DFT results

α-cristobalite SiO2(101) with 4.9 single silanols per nm², reaction O-Hf(NEtMe)3* + H2O + H2O → O-Hf(NEtMe)2(OH)* + HNEtMe + H2O (co-reactant's ligand exchange; following O-H* + Hf(NEtMe)4 → O-Hf(NEtMe)3* + HNEtMe; the grafted Hf is bonded to one O and one OH of the surface), 1.63 nm² cell | rev-vdW-DF2//r2SCAN+rVV10 (remark: not checked against measurements) | co-adsorption energy of both molecules before reaction (negative if bound) -1.24 eV | reaction energy (from the separated reactants to the separated products) -0.37 eV | reaction energy (from the separated reactants to the separated products, at the best site found) -0.59 eV | reaction energy (from the separated reactants to the adsorbed products, before desorption) -1.39 eV | desorption energy of both gaseous products 1.02 eV
Si0.5Ge0.5(100)-(2×1):H (one H per dimer atom), etch step (*GeH)(*Si)2SiF + HF(g) + H2O(g) → (*Si)2SiF2 + *GeH2 + H2O(g) (HF breaking the Si-Ge dimer bond, with H2O as the proton's relay), Si site with initial bond lengths Si–F 1.62 Å, Si–Si 2.35 and 2.36 Å, Si–Ge 2.46 Å, cleavage of the 2.46 Å bond, 1.22 nm² surface cell | rev-vdW-DF2//r2SCAN+rVV10 (remark: not checked against measurements; one random arrangement of the alloy) | co-adsorption energy of both molecules before reaction (negative if bound) -0.79 eV | reaction energy (from the separated reactants to the separated products) -1.35 eV | reaction energy (from the separated reactants to the adsorbed products, before desorption) -1.53 eV | desorption energy of the gaseous product 0.19 eV
OH-terminated a-Al2O3, 7.2 OH/nm², etch step *Al + *OH + HF(g) + NH3(g) → *Al-F + H2O(g) + NH3(g) (HF turning OH into H2O, with NH3 as the proton's relay), A = 1.11 nm² per surface cell | r2SCAN+rVV10 (remark: not checked against measurements; one patch of a glass that a learned potential made; the surface is metastable, as it has a lower form) | co-adsorption energy of both molecules before reaction (negative if bound) -1.72 eV | reaction energy (from the separated reactants to the separated products) -0.66 eV | reaction energy (from the separated reactants to the adsorbed products, before desorption) -1.86 eV | desorption energy of both gaseous products 1.20 eV
Si(111), with one H on each top Si atom, etch step (*Si)3SiH + HF(g) + H2O(g) → (*Si)3SiF + H2(g) + H2O(g) (HF replacing H, with H2O as the proton's relay), 1.15 nm² cell | RPBE//r2SCAN+rVV10 (remark: not checked against measurements) | co-adsorption energy of both molecules before reaction (negative if bound) -0.20 eV | reaction energy (from the separated reactants to the separated products) -0.85 eV | reaction energy (from the separated reactants to the adsorbed products, before desorption) -0.88 eV | desorption energy of both gaseous products 0.04 eV
H/Ge(100)-(2×1) with H-Ge-Ge-H dimers, etch step (*Ge)2(*GeH)GeF + HF(g) + NH3(g) → (*Ge)2GeF2 + *GeH2 + NH3(g) (HF breaking the Ge-Ge dimer bond, with NH3 as the proton's relay), 1.28 nm² slab model | RPBE//r2SCAN+rVV10 (remark: not checked against measurements) | co-adsorption energy of both molecules before reaction (negative if bound) -0.50 eV | reaction energy (from the separated reactants to the separated products) -0.16 eV | reaction energy (from the separated reactants to the adsorbed products, before desorption) -0.08 eV | desorption energy of the gaseous product -0.08 eV
hydroxylated tetragonal SrTiO3(001), SrO-ended, with 3.3 OH that bridge two Sr and 3.3 lattice OH per nm², etch step *Sr + *OH + HF(g) + H2O(g) → *Sr-F + H2O(g) + H2O(g) (HF turning OH into H2O, with H2O as the proton's relay, with its F going to Sr), 1.21 nm² cell | RPBE//r2SCAN+rVV10 (remark: not checked against measurements; the surface is metastable, as it has a lower form) | co-adsorption energy of both molecules before reaction (negative if bound) -0.85 eV | reaction energy (from the separated reactants to the separated products) -0.82 eV | reaction energy (from the separated reactants to the adsorbed products, before desorption) -1.47 eV | desorption energy of both gaseous products 0.64 eV
aminated monoclinic HfO2 (001), bearing 3.8 bridging NH2 per nm² and 3.8 bridging OH per nm², etch step *Hf + *NH2 + HF(g) + H2O(g) → *Hf-F + H2O(g) + NH3(g) (HF turning NH2 into NH3, with H2O as the proton's relay), A = 1.06 nm² per surface cell | ωB97M-V//r2SCAN+rVV10 (remark: not checked against measurements; the surface is metastable, as it has a lower form) | co-adsorption energy of both molecules before reaction (negative if bound) -1.08 eV | reaction energy (from the separated reactants to the separated products) -0.22 eV | reaction energy (from the separated reactants to the separated products, at the best site found) -1.06 eV | reaction energy (from the separated reactants to the adsorbed products, before desorption) -2.07 eV
β-Si3N4(0001) with 6.0 NH2 and 6.0 NH per nm², etch step (*N)2(*NH)TiF + HF(g) + H2O(g) → (*N)2TiF2···*NH2 + H2O(g) (HF adding across the Ti-N back bond (to *NH), with H2O as the proton's relay; Ti in place of the reacting Si atom), 1.50 nm² cell | HSE06-D3(BJ)//r2SCAN+rVV10 with a CCSD(T) cluster correction (remark: not checked against measurements) | co-adsorption energy of both molecules before reaction (negative if bound) -1.16 eV | reaction energy (from the separated reactants to the separated products) -0.85 eV | reaction energy (from the separated reactants to the adsorbed products, before desorption) -1.22 eV | desorption energy of the gaseous product 0.37 eV
a-Si2N2O slab carrying 1.7 NH2, 3.4 OH and 3.4 NH per nm² of surface, etch step (*NH)(*O)SiF2 + HF(g) + HF(g) → (*O)SiF3···*NH2 + HF(g) (HF adding across the Si-N back bond, with a second HF as the proton's relay; once the site has reacted with 1 HF), starting coordination of the Si site: 2 F at 1.58, 1.60 Å + 1 O at 1.62 Å + 1 N at 1.68 Å, A_cell = 1.18 nm² | RPBE//r2SCAN+rVV10 (remark: not checked against measurements; one patch of a glass that a learned potential made; one site of one small amorphous model; the surface is metastable, as it has a lower form) | co-adsorption energy of both molecules before reaction (negative if bound) -0.58 eV | reaction energy (from the separated reactants to the separated products, at the best site found) 0.04 eV